Simulation summary

MnFe2 [Cmcm] (-1.2% biaxial strain in the (100) plane) was studied in PET-OMat-S (machine-learned potential) (remark: without LO-TO splitting), where its highest zone-center phonon equals 315 cm-1.
Within MACE-MPA-0 (machine-learned potential), Ta3W2Ru [Cmm2] (remark: without LO-TO splitting) is found to have a highest zone-center phonon of 177 cm-1.
SrSnPbTe₃ [Imm2] was studied in r2SCAN (remark: without LO-TO splitting), where its highest zone-center phonon equals 146 cm-1.
chalcopyrite zinc silicon nitride was studied in HISS (remark: without LO-TO splitting), where its highest zone-center phonon equals 932 cm-1.
ordered Cd₀.₂₅Zn₀.₇₅Se₀.₂₅Te₀.₇₅ [Amm2] was studied in LDA (remark: without LO-TO splitting), where its highest zone-center phonon equals 207 cm-1.
Within PET-MAD-S 1.6 (machine-learned potential), Ag₂Na₃H₅ [C2/m] (remark: without LO-TO splitting) is found to have a highest zone-center phonon of 1461 cm-1.
Within PET-OMat-S (machine-learned potential), Cu₂MnGeSe₃Te [Cm] (remark: without LO-TO splitting) is found to have a highest zone-center phonon of 230 cm-1.
aluminum chloride [R3̄] was studied in rVV10 (remark: without LO-TO splitting), where its highest zone-center phonon equals 422 cm-1.
MgYSc₂O [P4/mmm] was studied in MACE-MPA-0 (machine-learned potential) (remark: without LO-TO splitting), where its highest zone-center phonon equals 362 cm-1.
In3Al2P2Sb3 [R3m] was studied in r2SCAN (remark: without LO-TO splitting), where its highest zone-center phonon equals 416 cm-1.
ZrZnAg₂ [I4̄m2] was studied in PET-OMAD-S (machine-learned potential) (remark: without LO-TO splitting), where its highest zone-center phonon equals 197 cm-1.
Within PBEsol, Ti3W2Ru [P4/mmm] (remark: without LO-TO splitting) is found to have a highest zone-center phonon of 319 cm-1.
MgHg2Zn3S6 [P3m1] was studied in PET-MAD-S 1.6 (machine-learned potential) (remark: without LO-TO splitting), where its highest zone-center phonon equals 388 cm-1.
Sr2Au [Pnnm] was studied in PET-MAD-S 1.6 (machine-learned potential) (remark: without LO-TO splitting), where its highest zone-center phonon equals 126 cm-1.
Within MACE-MPA-0+D3(BJ) (machine-learned potential), Ba₂GaTaO₆ [Fm3̄m] (remark: without LO-TO splitting) is found to have a highest zone-center phonon of 764 cm-1.
HfRu3N4 [Pm-3m] was studied in PET-OMat-S (machine-learned potential) (remark: without LO-TO splitting), where its highest zone-center phonon equals 476 cm-1.